| crystal | space group | system | functional | remark | result |
|---|---|---|---|---|---|
| Ta2WMoS8 | P3m1 | As substituting for S (site 6 of 8), 1 in 32 | HSE06+D3(BJ) | - | DOS within ~0.4 eV of E_F 0.336 states/eV per atom |
| CsHg | P-1 | - | HSE06 | - | calculated band gap 0.00 eV |
| Mg2AuAg | Fm-3m | (110) face, 9.2 Å thick | HSEsol | doubtful: it includes the strain energy of another functional's geometry | E_surf 1.02 J/m^2 |
| hP6-WB2 | - | (10-10) face, 10.1 Å thick | PBEsol | - | E_surf 3.49 J/m^2 |
| Y4InSe3 | I4/mmm | (100) face, 5.8 Å thick | HSE06 | doubtful: it includes the strain energy of another functional's geometry | E_surf 0.61 J/m^2 |
| BaSrBi2O6 | Cm | - | PET-OMat-S (machine-learned potential) | doubtful: the cell and its end members may not have kept one structure | ΔH_mix relative to BaBiO3 (C2/m) and SrBiO3 (C2/m) 5.190 meV atom⁻¹ |
| Sr2Bi2O5 | P21/m | - | LDA | - | calculated largest E_g near the Fermi energy 2.262 eV; calculated occupied-unoccupied gap 2.262 eV |
| NbSe | P-6m2 | - | HSE06 | - | calculated band gap 0.00 eV |
| SrZrPI | R3m | - | rMS-RPBEl | - | calculated band gap 0.00 eV |
| Zr2TiN | P63/mmc | (11-20) surface, 4.8 Å film | r²SCAN+D3(BJ)-ATM+SOC | - | DOS within ~0.2 eV of E_F 1.193 states/eV per atom |
| Ti2PdSi2 | C2/m | neutral Ti vacancy (site 1 of 2), 30-atom cell | r²SCAN | - | average outward displacement of the defect's nearest neighbors -0.088 angstrom; maximum host-atom displacement Δr_max 0.117 angstrom |
| V2Pt2S3Se5 | Cm | Te_S defect (site 2 of 3), on 1 of 6 sublattice sites | r²SCAN+D3(BJ) | - | net μ_spin per cell 4.001 μB; highest spin moment of any atom 1.360 μB |
| Sr4Au3Bi | I4/mmm | - | r²SCAN | - | DOS within ~0.4 eV of E_F 0.462 states/eV per atom |
| Al2Si2SO5 | Cm | - | PBEsol | - | mean atomic volume 11.8 A^3/atom |
| HfNi3Ge2 | P63/mmc | - | BEEF-vdW | - | DOS within ~0.4 eV of E_F 0.573 states/eV per atom |
| K2NaInSb2 | Cmce | V_Sb⁰ defect (4-fold site), periodic cell with 24 atoms | DD-RSH-CAM | doubtful: a hybrid seldom loses a moment, so this one has probably kept a false state from its start | calculated largest E_g near the Fermi energy 0.487 eV; calculated occupied-unoccupied gap 0.000 eV; net μ_spin per cell 0.000 μB; highest spin moment of any atom 0.000 μB |